Calculated properties

PBEsol run on TaCoPtZn [I-4m2] finished: elastic constant C13 = 194.2 GPa, elastic constant C33 = 370.4 GPa, elastic constant C44 = 97.94 GPa, Poisson's ratio (Hill average) = 0.364
HSE06 run on KCu3SSe [P3m1] finished: elastic constant C13 = 9.65 GPa, elastic constant C33 = 16.56 GPa, elastic constant C44 = 9.65 GPa, Poisson's ratio (Hill average) = 0.262, longitudinal speed of sound in a polycrystal = 2.682 km/s, transverse speed of sound in a polycrystal = 1.524 km/s
PBEsol run on ScZn3GaO6 [R3m] finished: elastic constant C13 = 113.5 GPa, elastic constant C33 = 263.8 GPa, elastic constant C44 = 46.12 GPa, Poisson's ratio (Hill average) = 0.350, longitudinal speed of sound in a polycrystal = 6.666 km/s, transverse speed of sound in a polycrystal = 3.198 km/s
PBEsol run on MgHf2Sn [P4/mmm] finished: elastic constant C13 = 74.47 GPa, elastic constant C33 = 142.9 GPa, elastic constant C44 = 79.75 GPa, Poisson's ratio (Hill average) = 0.272, longitudinal speed of sound in a polycrystal = 4.105 km/s, transverse speed of sound in a polycrystal = 2.296 km/s
PBEsol run on Cd3Mg3S2Se4 [P3m1] finished: elastic constant C13 = 38.19 GPa, elastic constant C33 = 78.57 GPa, elastic constant C44 = 13.60 GPa, Poisson's ratio (Hill average) = 0.366, longitudinal speed of sound in a polycrystal = 4.150 km/s, transverse speed of sound in a polycrystal = 1.908 km/s
r2SCAN run on ordered Al0.6Ga0.4As [R3m] finished: elastic constant C13 = 35.20 GPa, elastic constant C33 = 153.0 GPa, elastic constant C44 = 40.57 GPa, Poisson's ratio (Hill average) = 0.244, Vickers hardness (empirical estimate) = 6.936 GPa, longitudinal speed of sound in a polycrystal = 5.602 km/s
PBEsol run on Na2LiPO4 [I-42m] finished: elastic constant C13 = 48.48 GPa, elastic constant C33 = 129.5 GPa, elastic constant C44 = 18.64 GPa, Poisson's ratio (Hill average) = 0.336, longitudinal speed of sound in a polycrystal = 5.900 km/s, transverse speed of sound in a polycrystal = 2.933 km/s
PBEsol run on Pd3Al [I4/mmm] finished: elastic constant C13 = 175.9 GPa, elastic constant C33 = 225.5 GPa, elastic constant C44 = 89.05 GPa, Drude plasma energy (mean over directions) = 5.465 eV, Drude plasma energy (in the basal plane) = 4.966 eV, Drude plasma energy (along c) = 6.345 eV
PBEsol run on Fe3Cu4Ga [P4/mmm] finished: elastic constant C13 = 144.9 GPa, elastic constant C33 = 226.9 GPa, elastic constant C44 = 99.39 GPa, largest spin moment on one atom = 2.681 μB, Poisson's ratio (Hill average) = 0.325, longitudinal speed of sound in a polycrystal = 5.425 km/s
PBEsol run on MgCdSn2O6 [R3] finished: elastic constant C13 = 109.3 GPa, elastic constant C33 = 232.6 GPa, elastic constant C44 = 76.98 GPa, Poisson's ratio (Hill average) = 0.299, longitudinal speed of sound in a polycrystal = 6.411 km/s, transverse speed of sound in a polycrystal = 3.435 km/s
HSE06 run on MoNiCu [I4mm] finished: elastic constant C13 = 153.5 GPa, elastic constant C33 = 272.6 GPa, elastic constant C44 = 128.2 GPa, Poisson's ratio (Hill average) = 0.309, longitudinal speed of sound in a polycrystal = 5.824 km/s, transverse speed of sound in a polycrystal = 3.064 km/s
PBEsol run on La2Sc3In2N7 [R3m] finished: elastic constant C13 = 101.3 GPa, elastic constant C33 = 325.4 GPa, elastic constant C44 = 76.81 GPa, Poisson's ratio (Hill average) = 0.288, longitudinal speed of sound in a polycrystal = 6.523 km/s, transverse speed of sound in a polycrystal = 3.562 km/s